DFT results

IrCuAl4 (I422), nickel at the copper position, 1/4 substitution; DFT (PBE); lattice constant a: 6.048 Å; lattice constant c: 5.048 Å; mean distance from the doped site to its 10 nearest neighbours: 2.528 Å; change in volume per atom: -0.423 %